DFT results

At the hybrid DFT (HSE06) level, the Zn-Ge pair (Zn_Al–Ge_Al) in α-Al2O3 (global-minimum configuration found for each charge state) (remark: not checked against measurements) shows a relaxation volume (charge 0) of 6.3 Å³, a slope of the formation energy with tensile biaxial strain in the (001) plane (charge 0) of -178 meV/% and a slope of the formation energy with tensile strain under uniaxial stress along [100] (charge 0) of -62 meV/%.

At the DD-r2SCAN level, the Sc-Ga pair (Sc_Si–Ga_Si) in 4H-SiC (global-minimum configuration found for each charge state) (remark: the pair may not be bound; not checked against measurements) shows a relaxation volume (charge -2, Fermi level at the valence band top) of 14.7 Å³, a relaxation volume (charge -2, Fermi level at the conduction band bottom) of 13.7 Å³, a slope of the formation energy with tensile biaxial strain in the (001) plane (charge -2, Fermi level at the valence band top) of -386 meV/%, a slope of the formation energy with tensile strain under uniaxial stress along [100] (charge -2, Fermi level at the valence band top, minimum over orientations) of -157 meV/% and a slope of the formation energy with tensile strain under uniaxial stress along [100] (charge -2, Fermi level at the valence band top, maximum over orientations) of -153 meV/%.

At the hybrid DFT (HSE06) level, Y on Al's site next to Zn on Al's site in wurtzite AlN [P63mc] (in its lowest form at each charge) (remark: not checked against measurements) shows a relaxation volume (charge +1, Fermi level at the valence band top) of 16.2 Å³, a relaxation volume (charge +1, Fermi level at the conduction band bottom) of 23.1 Å³, a slope of the formation energy with tensile biaxial strain in the (001) plane (charge +1, Fermi level at the valence band top) of -291 meV/%, a slope of the formation energy with tensile strain under uniaxial stress along [100] (charge +1, Fermi level at the valence band top, minimum over orientations) of -131 meV/% and a slope of the formation energy with tensile strain under uniaxial stress along [100] (charge +1, Fermi level at the valence band top, maximum over orientations) of -69 meV/%.

At the DD-r2SCAN level, the F-Be pair (F_i–Be_Ga) in wurtzite GaN [No. 186] (global-minimum configuration found for each charge state) (remark: the pair may not be bound; not checked against measurements) shows a relaxation volume (charge -2, Fermi level at the valence band top) of 5.7 Å³, a relaxation volume (charge -2, Fermi level at the conduction band bottom) of -6.4 Å³, a slope of the formation energy with tensile biaxial strain in the (001) plane (charge -2, Fermi level at the valence band top) of 75 meV/%, a slope of the formation energy with tensile strain under uniaxial stress along [100] (charge -2, Fermi level at the valence band top, minimum over orientations) of 12 meV/% and a slope of the formation energy with tensile strain under uniaxial stress along [100] (charge -2, Fermi level at the valence band top, maximum over orientations) of 32 meV/%.